{"compound": "SrPt3Cu2", "space_group": "P6/mmm", "method": "r2SCAN", "shear modulus [GPa]": 67, "Young's modulus [GPa]": 175}
{"compound": "CuAl2-type Mn2B", "method": "r2SCAN", "shear modulus [GPa]": 175, "Young's modulus [GPa]": 414}
{"compound": "LaNbN2", "space_group": "Pnma", "system": "(103) surface", "method": "r2SCAN", "surface energy [J/m²]": 1.53}
{"compound": "cubic BAs", "method": "a search for surface states (r2SCAN)", "computed reach of empty surface states into the gap [eV]": 0.90, "computed reach of filled surface states into the gap [eV]": 0.00, "computed part of the gap that surface states fill [eV]": 0.90}
{"compound": "scheelite-type SrMoO4", "space_group": "I41/a", "system": "gap: G0W0", "method": "G0W0 from r2SCAN", "computed least direct gap by G0W0, before the exciton [eV]": 6.23}
{"compound": "Na2PtH2F8", "space_group": "C2/m", "method": "DD-r2SCANH with spin-orbit coupling", "excess of the least direct gap over the band gap by DD-r2SCANH [eV]": 0.00}
{"compound": "delafossite PrCuO2", "method": "HSE06", "remark": "4f levels left out", "computed least direct gap [eV]": 3.84, "computed band gap with spin-orbit coupling [eV]": 3.68}
{"compound": "AgSbS", "space_group": "Pnma", "method": "r2SCAN", "formation energy [eV per atom]": -0.14}